Simulation summary

| Formula | Symmetry | Case | Functional | Remark | Substitutional energy [eV] |
|---|---|---|---|---|---|
| GaInN3Sc | C2/m | Al at the Ga position (site 1 of 2), substituted fraction x = 1/4 | r²SCAN | - | -2.11 |
| Au5Sn | R32 | Rh at the Sn position, substituted fraction x = 1/4 | r²SCAN | doubtful | 0.70 |
| LaTiAlGe2 | I-4m2 | W substituting for Ti, 1 in 5 | r²SCAN | - | 1.98 |
| CV2 | P-3m1 | Ge at the C position, substituted fraction x = 1/9 | GGA-PBEsol | - | 4.55 |
| Ca2O7Ru2 | I41/amd | Pd at the Ru position, substituted fraction x = 1/8 | GGA-PBEsol | - | 1.95 |
| chalcopyrite CuAlS2 | I-42d | Bi substituting for Cu, 1 in 8 | GGA-PBEsol | - | 3.03 |
| Ga7InP6Sb2 | Pm | Te at the Sb position (next to 3 Ga and 1 In), substituted fraction x = 1/4 | r²SCAN+rVV10 | doubtful | 0.38 |
| CaGa6Pt4 | P-6m2 | Hg at the Ga position (5-fold site), substituted fraction x = 1/18 | r²SCAN+SOC | doubtful: it includes the strain energy of another functional's geometry | 1.31 |
| Pt7Sn | Fm-3m | Pd at the Pt position (next to 12 Pt), substituted fraction x = 1/28 | PET-OMat-S (machine-learned potential) | - | -0.11 |
| Pt3Al | P4/mbm | Sc substituting for Al, 1 in 8 | vdW-DF-cx | doubtful: it includes the strain energy of another functional's geometry | -1.14 |
| Sn6Ge5Si5 | P3m1 | As substituting for Ge (site 3 of 5), 1 in 15 | GGA-PBEsol | - | 0.18 |
| AgGa6 | P4/mmm | Sn at the Ga position (12-fold site), substituted fraction x = 1/24 | PET-OMAD-S (machine-learned potential) | - | 0.23 |
| Ag2In2Se3Te | C2 | Br substituting for Te, 1 in 4 | PET-OMat-S (machine-learned potential) | - | -0.32 |
| cubic perovskite strontium metasilicate | - | Sn at the Si position, substituted fraction x = 1/8 | MACE-MPA-0 (machine-learned potential) | - | 3.08 |
| Al4In2N3P3 | P3m1 | Ge at the Al position (site 4 of 4), substituted fraction x = 1/12 | r²SCAN+rVV10 | doubtful: it includes the strain energy of another functional's geometry | 1.65 |
| BaRh3B2 | P6/mmm | Fe substituting for Rh, 1 in 18 | vdW-DF2 | doubtful: it includes the strain energy of another functional's geometry | 1.14 |